According to PBE, SnSi6C7 (R3m) (-2% biaxial strain in the (11-20) plane) has an a-axis lattice constant of 3.125 Å, a lattice parameter c of 53.53 Å, a theoretical density of 4.030 g cm⁻³, an average nearest-neighbour interatomic distance of 1.878 Å, a shortest bond length from Sn to its first coordination sphere of 2.037 Å and a maximum first-shell Sn–neighbour separation r_max of 2.169 Å.
According to PBE+D3(BJ), W2S3Se (P3m1) has an a-axis lattice constant of 3.183 Å, a lattice parameter c of 12.29 Å, a theoretical density of 8.360 g cm⁻³ and an average nearest-neighbour interatomic distance of 2.430 Å.
At the PBEsol level, ZrHfSe4 (Cmmm) (at 4 GPa) shows an a-axis lattice constant of 8.895 Å, a unit-cell parameter b of 8.898 Å, a lattice parameter c of 3.704 Å, a theoretical density of 6.635 g cm⁻³, an average nearest-neighbour interatomic distance of 2.585 Å and an avg. NN distance at the Se site (3 neighbors) of 2.605 Å.
At the PBE level, NiB (Cmcm) shows an a-axis lattice constant of 2.948 Å, a unit-cell parameter b of 7.361 Å, a lattice parameter c of 2.983 Å, a theoretical density of 7.132 g cm⁻³ and an average nearest-neighbour interatomic distance of 1.947 Å. Experiment gives it a = 2.93 Å (oC8, on the paper's own axes) and a density of 7.13 g/cm³ (CrB type).
At the PBEsol level, a sheet of SnPtTe4 shows an a-axis lattice constant of 4.001 Å, a unit-cell parameter b of 6.973 Å, an average nearest-neighbour interatomic distance of 2.723 Å, an out-of-plane distance between the outermost atoms of 3.295 Å, a shortest bond length from Pt to its first coordination sphere of 2.684 Å and a maximum first-shell Pt–neighbour separation r_max of 2.688 Å.
According to LDA, Ni3CoSi8 (R-3m) (+2% uniaxial strain along [100]) has an a-axis lattice constant of 3.819 Å, a lattice parameter c of 36.76 Å, a theoretical density of 5.005 g cm⁻³, an average nearest-neighbour interatomic distance of 2.288 Å, a shortest bond length from Si to its first coordination sphere of 2.251 Å and a maximum first-shell Si–neighbour separation r_max of 2.693 Å.
According to PBEsol, Ge3Si3N8 (R-3m) has an a-axis lattice constant of 5.632 Å, a lattice parameter c of 13.88 Å, a theoretical density of 5.413 g cm⁻³ and an average nearest-neighbour interatomic distance of 1.884 Å.
At the PBE level, AlCdSrSi2 (P3m1) shows an a-axis lattice constant of 4.308 Å, a lattice parameter c of 7.564 Å, a theoretical density of 3.869 g cm⁻³ and an average nearest-neighbour interatomic distance of 2.730 Å.